When orthorhombic CaTi2O9P2 in Pnma is calculated with r²SCAN+U, the electron effective mass along the b axis is 28 m_0.
We ran r²SCAN+U on tetragonal manganese tin oxide MnSn2O6 in P4_2/mnm and found that its electron effective mass in the ab plane is 0.47 m_0.
We ran r²SCAN+rVV10 on Cs2Na2P2Se6 in C2/m and found that its electron effective mass along the b axis is 0.33 m_0, its electron effective mass along a direction 3° from [100] is 0.46 m_0 and its electron effective mass along a direction 3° from the reciprocal axis c* is 2.2 m_0.
When orthorhombic BeB2H6 in Ibam is calculated with r²SCAN+rVV10, the electron effective mass along c is 0.45 m_0, the electron effective mass along the a axis is 0.69 m_0 and the electron effective mass along the b axis is 30 m_0.
When NaCdPS4 in I-4 is calculated with r²SCAN+rVV10, the electron effective mass in the ab plane is 0.98 m_0 and the electron effective mass along c is 0.83 m_0.
When monoclinic calcium iron molybdenum oxide Ca2FeMoO6 in C2/m is calculated with r²SCAN+U, the m_e* at 18° from the (100) plane normal is 1.2 m_0, the electron effective mass along the b axis is 1.7 m_0 and the electron effective mass along a direction 18° from [001] is 3.4 m_0.
We ran r²SCAN+U on Rb4CoSi2O7 in P-1 and found that its electron effective mass along an axis tilted 25 degrees from [111] is 43 m_0.
We ran r²SCAN+rVV10 on Ba4Zr3S10 in I4/mmm and found that its electron effective mass in the ab plane is 0.20 m_0.
We ran r²SCAN+U on CsFe(SO4)2 in P-3m1 and found that its electron effective mass in the ab plane is 2.5 m_0.
We ran r²SCAN on tetragonal ordered PbZr0.75Ti0.25O3 in I4mm and found that its electron effective mass in the ab plane is 0.39 m_0 and its electron effective mass along c is 0.28 m_0.
We ran r²SCAN+U on Cs2UCl6 in P-3m1 and found that its electron effective mass in the ab plane is 9.6 m_0.
We ran r²SCAN on Y12Ge5S28 in P1 and found that its electron effective mass along a direction 10° from [100] is 1.9 m_0, its electron effective mass along an axis tilted 8 degrees from [1−1−1] is 2.2 m_0 and its electron effective mass along an axis tilted 8 degrees from [01−1] is 6.7 m_0.
We ran r²SCAN+rVV10 on trigonal potassium lithium actinium antimonide KLi2AcSb2 in P-3m1 and found that its electron effective mass in the ab plane is 0.50 m_0 and its electron effective mass along c is 1.5 m_0.
When triclinic Pd3As2O8 in P-1 is calculated with r²SCAN, the electron effective mass along a direction 16° from [001] is 1.0 m_0, the m_e* at 27° from the (100) plane normal is 2.2 m_0 and the electron effective mass along an axis tilted 13 degrees from [110] is 30 m_0.
When rhombohedral cesium manganese zirconium chloride Cs3MnZr7Cl20 in R-3c is calculated with r²SCAN+rVV10, the electron effective mass along c is 40 m_0.
When rhombohedral FrFeSe2O8 in R-3 is calculated with r²SCAN+U, the electron effective mass in the ab plane is 9.3 m_0.
We ran r²SCAN+U on RbMn4(PO4)3 in Pnnm and found that its electron effective mass along the a axis is 0.50 m_0, its electron effective mass along c is 0.52 m_0 and its electron effective mass along the b axis is 0.59 m_0.
When orthorhombic potassium beryllium manganese sulfide KBeMnS3 in Cmcm is calculated with r²SCAN, the electron effective mass along the a axis is 0.45 m_0, the electron effective mass along the b axis is 14 m_0 and the electron effective mass along c is 45 m_0.
When monoclinic AgP3S6 in P2/c is calculated with r²SCAN+rVV10, the electron effective mass along the b axis is 0.96 m_0, the electron effective mass along a direction 15° from the reciprocal axis c* is 1.1 m_0 and the electron effective mass along a direction 15° from [100] is 2.6 m_0.
When RbNaZn2P2 in P-3m1 is calculated with r²SCAN, the electron effective mass in the ab plane is 0.35 m_0 and the electron effective mass along c is 0.63 m_0.
We ran r²SCAN on orthorhombic HfCuRbSe2S in Cmcm and found that its electron effective mass along the a axis is 0.23 m_0, its electron effective mass along c is 3.5 m_0 and its electron effective mass along the b axis is 7.5 m_0.
We ran r²SCAN+rVV10 on monoclinic potassium cerium yttrium sulfide K3Ce2YS6 in C2/m and found that its m_e* (⊥ ab) is 1.1 m_0, its electron effective mass along the a axis is 1.5 m_0 and its electron effective mass along the b axis is 1.5 m_0.
When rhombohedral strontium titanium niobium oxide Sr4Ti3Nb2O15 in R-3m is calculated with r²SCAN, the electron effective mass in the ab plane is 0.61 m_0 and the electron effective mass along c is 0.64 m_0.
We ran r²SCAN+U on orthorhombic RaNiCm2O5 in Immm and found that its electron effective mass along c is 0.70 m_0, its electron effective mass along the b axis is 1.1 m_0 and its electron effective mass along the a axis is 1.6 m_0.
When monoclinic titanium vanadium oxide Ti3V5O16 in Cm is calculated with r²SCAN+U, the electron effective mass along the b axis is 1.8 m_0.
When ZnIn2Te4 in P-42m is calculated with r²SCAN+rVV10, the electron effective mass in the ab plane is 0.24 m_0 and the electron effective mass along c is 0.22 m_0.
When orthorhombic InNaOSe in Pmc2_1 is calculated with r²SCAN, the electron effective mass along the a axis is 0.23 m_0, the electron effective mass along c is 0.29 m_0 and the electron effective mass along the b axis is 0.31 m_0.
When monoclinic ReTl2I2Br4 in C2/m is calculated with r²SCAN+rVV10, the electron effective mass along the b axis is 1.1 m_0, the electron effective mass along a direction 16° from [100] is 1.2 m_0 and the electron effective mass along a direction 16° from the reciprocal axis c* is 3.8 m_0.
We ran r²SCAN on LaCeMn2Sb2O2 in P4mm and found that its electron effective mass in the ab plane is 2.5 m_0 and its electron effective mass along c is 2.8 m_0.
We ran r²SCAN+rVV10 on monoclinic TlSbH2F8 in C2/m and found that its electron effective mass along a direction 9° from [001] is 0.80 m_0, its electron effective mass along the b axis is 0.96 m_0 and its m_e* at 9° from the (100) plane normal is 1.1 m_0.
When C26H26F2O2Ti in C2 is calculated with r²SCAN+rVV10, the electron effective mass along c is 17 m_0.
When tetragonal lithium tantalum rhodium antimonide LiTa3Rh4Sb4 in I-42m is calculated with r²SCAN, the electron effective mass in the ab plane is 0.66 m_0 and the electron effective mass along c is 0.34 m_0.